compound  space group  case  method  result
LiAgScInO4  P21/m  -  a fit to the RPA's screening (on r2SCAN's bands)  inverse screening radius 1.38 Å⁻¹
BHg2Pd6  No. 225  -  r2SCAN  formation energy per atom -0.30 eV/atom
Ge3NbSc4(001)  No. 140  -  LDA  electron work function 3.93 eV
BeS  Cc  -  r2SCAN  elastic shear modulus 55 GPa
CdMg3Se4  No. 31  -  HSE06+D3  net spin moment 0.00 μ_B/atom
Ta2Co3Si  P63/mmc  -  r2SCAN, from the Fermi surface  average Drude plasma frequency 2.92 eV
Ir3Ni2Zn3(221)  No. 65  -  r2SCAN  r2SCAN-calculated adsorption energy E_ads for H2O -0.46 eV; r2SCAN-calculated adsorption energy E_ads for NH3 -1.08 eV; r2SCAN adsorption energy difference (H2O minus NH3) 0.62 eV
orthorhombic zirconium(IV) nitride(100)  -  -  the study of adsorption in HSE06 (starting from r2SCAN's structures)  ΔE_ads(CO) at the HSE06 level -1.67 eV
NaLi4Mg4Zn5BeAl5Te20  I-4  (122) surface  r2SCAN  E_surf 0.36 J/m²
AlFe6Nb4Si  No. 164  -  r2SCAN  elastic shear modulus 100 GPa; modulus of elasticity 250 GPa
Cd2CuMo7  No. 12  -  r2SCAN  cell volume per atom 16.4 Å^3/atom
O4PaY  No. 141  -  r2SCAN, of the electrons alone, at long wavelengths  birefringence Δn 0.049; index of refraction (n) 2.238
CuLaSrTe3  No. 62  neutral tellurium monovacancy  r2SCAN  total magnetic moment change ΔM upon vacancy formation 0.00 μB
F3Sn  No. 148  -  r2SCAN  donor level depth EC − ED (hydrogenic model) 146.4 meV; aB* of a hydrogen-like donor 5.2 Å; effective static dielectric constant seen by a point charge 11.5
Ba4OSe3  No. 59  -  HSE06  net spin moment 0.00 μ_B/atom
CaCoSi2(100)  No. 11  no spin  r2SCAN  electron work function 2.55 eV